First-principles data

When the reaction MoCp2H2 → C10H11Mo* + H* (by C-H scission; MoCp2H2 = bis(cyclopentadienyl)dihydridomolybdenum) at a full inhibitor layer of acetylacetone (enol) (bound by Hacac → C5H7O2* + ½ H2; 2.7 per nm²) on clean W(110) surface (in-plane cell area 1.48 nm², pressure of the gas 10 Pa) is calculated with transition-state theory on optB88-vdW//r²SCAN+rVV10 (remark: not checked against measurements; the inhibitors move aside, over an unknown barrier; with estimated vibrations), the log10 of the forward rate constant from the adsorbed state (s⁻¹) at 250 °C is -12.9, the log10 of the backward rate constant (s⁻¹) at 250 °C is 7.1 and the decadic logarithm of the reaction probability per incident molecule at 250 °C is -24.5.
When the reaction OH* + Si(OH)(OtBu)3 → C12H27O4Si* + H2O (Si(OH)(OtBu)3 = tris(tert-butoxy)(hydroxy)silane) at a full inhibitor layer of (dimethylamino)trimethylsilane (bound by SiMe3(NMe2) + H* → SiC3H9* + C2H7N; 2.8 per nm²) on amorphous SiO₂ with 4.1 OH/nm² (in-plane cell area 1.45 nm², pressure of the gas 10 Pa) is calculated with transition-state theory on r²SCAN+rVV10 (remark: not checked against measurements; one patch of a glass that a learned potential made; the slab has a lower form; with estimated vibrations), the log10 of net reaction events per site per second at 150 °C, disregarding competing reactions is -27.7, the log10 of net reaction events per site per second at 250 °C, disregarding competing reactions is -23.0 and the log10 of net reaction events per site per second at 350 °C, disregarding competing reactions is -19.9.
When the reaction HfCl4 → HfCl3* + Cl* at a full inhibitor layer of pyridine (bound by pyridine → C5H4N* + ½ H2; 5.2 per nm²) on pristine cubic TaN(100), distorted (simulation cell cross-section 1.54 nm²) is calculated with r²SCAN+rVV10 (remark: not checked against measurements; from a constrained structure, not a true saddle; its electronic state is in doubt; the ideal slab's distortion is peculiar to this cell; the reference layer relaxed to a lower form; the top may be a constrained point on the way into the layer), the activation barrier relative to the adsorbed state is 2.23 eV.
We ran transition-state theory on rev-vdW-DF2//r²SCAN+rVV10 on the reaction SiMe2Cl2 → SiC2H6Cl* + Cl* (SiMe2Cl2 = dichlorodimethylsilane) on clean Cu(111) surface (in-plane cell area 0.88 nm², pressure of the gas 10 Pa) (remark: this method missed its lab check on sticking probabilities) and found that its Arrhenius activation energy Ea with the adsorbed state as initial state, T = 250 °C is 0.90 eV, its log10 of the forward rate constant from the adsorbed state (s⁻¹) at 250 °C is 3.8, its log10 of the backward rate constant (s⁻¹) at 250 °C is 0.8 and its log10(r_fwd / s⁻¹) per site at 250 °C, reverse reaction neglected is -5.0.
We ran rev-vdW-DF2//r²SCAN+rVV10 on the reaction [C4H9S]* + InMe3 → Me* + [C4H9S]InMe2 (InMe3 = trimethylindium) at a full inhibitor layer of butanethiol (bound by BuSH → C4H9S* + ½ H2; 5.6 per nm²) on clean TiN(100) (simulation cell cross-section 1.78 nm²) (remark: not checked against measurements; in the adsorbed product the ligand only bridges to the surface; other bonds change too; the reference layer relaxed to a lower form) and found that its E(adsorbed products) − E(separated reactants) is 1.42 eV.
We ran optB88-vdW//r²SCAN+rVV10 on H2 adsorbed on wurtzite CoO(0001) with 5.7 bridging OH per nm² (a model of cobalt's native oxide), carrying the product of Mo(CO)6 → Mo(CO)5* + CO (simulation cell cross-section 1.40 nm²) (remark: not checked against measurements; this method nearly closes the oxide's gap) and found that its E_ads of the molecule (negative = bound) is -0.11 eV.
When (cyclopentadienyl)tris(dimethylamido)hafnium adsorbed on a full inhibitor layer of benzotriazole (bound by benzotriazole → C6H5N3*; 1.9 per nm²) on clean Ru(0001) surface (simulation cell cross-section 1.57 nm²) is calculated with rev-vdW-DF2//r²SCAN+rVV10 (remark: not checked against measurements), the E_ads of the molecule (negative = bound) is -0.97 eV.
When the reaction Cl* + HfCp(NMe2)3 → NMe2* + Hf(C5H5)Cl(NMe2)2 (HfCp(NMe2)3 = (cyclopentadienyl)tris(dimethylamido)hafnium) on (0001) surface of β-Si₃N₄ bearing 6.0 chlorine atoms and 6.0 NH groups per square nanometer (simulation cell cross-section 1.50 nm²) is calculated with optB88-vdW//r²SCAN+rVV10 (remark: not checked against measurements), the E(adsorbed products) − E(separated reactants) is -1.38 eV, the net reaction energy with reactants and products at infinite separation is -0.77 eV and the ΔE_des (gaseous product) is 0.61 eV.